In the lab, unstrained BeS (F-43m) shows a band gap of 5.5 eV. We ran DD-PBE0 on trigonal BeS [P-3m1] ((0001) biaxial strain, ε∥ = -3%, ε⊥ = 0) and found that its calculated band gap is 5.03 eV. When monoclinic MgHfF6 [C2/m] is calculated with GGA-PBEsol, the static relative permittivity is 5.4. We ran TASK on VNi2 [Cmcm] and found that its calculated band gap is 0.00 eV. We ran TASK on AgCu2AsO4 [I-42m] and found that its near-Fermi-level density of states (DOS, window half-width ≈ 0.2 eV) is 0.622 states/eV per atom.